SrMgAgSi2 (I-4m2) was studied in r2SCAN, where its R(450 nm) equals 43 %, its R(550 nm) equals 42 %, its R(633 nm) equals 40 % and its R(650 nm) equals 40 %.